DFT results

With GGA-PBEsol, we obtain for Cr₂GaB in No. 194 (remark: without LO-TO splitting) a maximum zone-center phonon frequency (no LO-TO splitting) of 725 cm^-1.
Calculations on SrLaAuSTe2 in Cmcm (+0.8% biaxial strain in the (001) plane) with GGA-PBEsol (remark: without LO-TO splitting) yield a maximum zone-center phonon frequency (no LO-TO splitting) of 244 cm^-1.
Calculations on ordered AuSn₀.₅Ge₀.₅Te₂ in No. 42 (on the lattice of Ag2SnGeTe4) with GGA-PBEsol (remark: without LO-TO splitting) yield a maximum zone-center phonon frequency (no LO-TO splitting) of 207 cm^-1.
Calculations on Ga₃BP₄ in No. 115 with LDA (remark: without LO-TO splitting) yield a maximum zone-center phonon frequency (no LO-TO splitting) of 641 cm^-1.
With EAM (force field), we obtain for Zr₃Pt in No. 223 (remark: without LO-TO splitting) a maximum zone-center phonon frequency (no LO-TO splitting) of 295 cm^-1.
Calculations on FeWF₆ in No. 225 with r²SCAN (remark: doubtful: the run may have ended in a false, metastable or unconverged electronic or spin state; without LO-TO splitting) yield a maximum zone-center phonon frequency (no LO-TO splitting) of 928 cm^-1.
Calculations on LaP₂O₄I in No. 123 with GGA-PBEsol (remark: doubtful; without LO-TO splitting) yield a maximum zone-center phonon frequency (no LO-TO splitting) of 488 cm^-1.
With rVV10, we obtain for W3SnS7Se in P3m1 (remark: without LO-TO splitting) a maximum zone-center phonon frequency (no LO-TO splitting) of 394 cm^-1.
With r²SCAN, we obtain for Cu₈Ag in No. 139 (remark: without LO-TO splitting) a maximum zone-center phonon frequency (no LO-TO splitting) of 230 cm^-1.
Calculations on TaPd₂ in No. 71 with HSE06 (remark: without LO-TO splitting) yield a maximum zone-center phonon frequency (no LO-TO splitting) of 210 cm^-1.
With rVV10, we obtain for Ni2InF8 in C2/m (on the lattice of Pd2InF8) (remark: doubtful; without LO-TO splitting) a maximum zone-center phonon frequency (no LO-TO splitting) of 532 cm^-1.
Calculations on Ru₂AgCu₃ in No. 38 (at 1.5 GPa) with PET-OMat-S (machine-learned potential) (remark: without LO-TO splitting) yield a maximum zone-center phonon frequency (no LO-TO splitting) of 229 cm^-1.
Calculations on Cu₂ZnTiS₂Se₂ in No. 42 with PET-OMat-S (machine-learned potential) (remark: without LO-TO splitting) yield a maximum zone-center phonon frequency (no LO-TO splitting) of 383 cm^-1.
Calculations on Mg2LaPd2 in I4/mmm with GGA-PBEsol (remark: without LO-TO splitting) yield a maximum zone-center phonon frequency (no LO-TO splitting) of 316 cm^-1.
With r²SCAN, we obtain for α-titanium (+1.5% shear strain between [11-20] and [1-100]) (remark: doubtful: differences from other cells or methods may come from unequal k-meshes, smearings or other settings; without LO-TO splitting) a maximum zone-center phonon frequency (no LO-TO splitting) of 171 cm^-1.
With SevenNet-0+D3(BJ) (machine-learned potential), we obtain for AgMg₂InO₄ in No. 121 (remark: without LO-TO splitting) a maximum zone-center phonon frequency (no LO-TO splitting) of 545 cm^-1.
With r²SCAN, we obtain for ordered Mg₀.₅Zn₀.₅Se in No. 31 (remark: without LO-TO splitting) a maximum zone-center phonon frequency (no LO-TO splitting) of 274 cm^-1.
Calculations on Sc₃Zn₂Ge in No. 164 with PET-MAD-S 1.6 (machine-learned potential) (remark: without LO-TO splitting) yield a maximum zone-center phonon frequency (no LO-TO splitting) of 235 cm^-1.
Calculations on HfSi₅C₆ in No. 146 (+3% biaxial strain in the (0001) plane) with r²SCAN (remark: without LO-TO splitting) yield a maximum zone-center phonon frequency (no LO-TO splitting) of 837 cm^-1.
Calculations on Ge₂As₂Te₅ in No. 164 (-1.5% uniaxial strain along [11-20]) with LDA (remark: without LO-TO splitting) yield a maximum zone-center phonon frequency (no LO-TO splitting) of 198 cm^-1.
With r²SCAN, we obtain for Ba₂SbBr in No. 166 (remark: without LO-TO splitting) a maximum zone-center phonon frequency (no LO-TO splitting) of 114 cm^-1.
With HSE06+D3, we obtain for lithium hexachlorohafnate in No. 162 (on the lattice of Li2HfBr6) (remark: without LO-TO splitting) a maximum zone-center phonon frequency (no LO-TO splitting) of 322 cm^-1.
Calculations on TaW₃ in No. 63 with MACE-MPA-0 (machine-learned potential) (remark: without LO-TO splitting) yield a maximum zone-center phonon frequency (no LO-TO splitting) of 197 cm^-1.
With PBEsol+U, we obtain for SrCoO₆Br in No. 149 (remark: without LO-TO splitting) a maximum zone-center phonon frequency (no LO-TO splitting) of 687 cm^-1.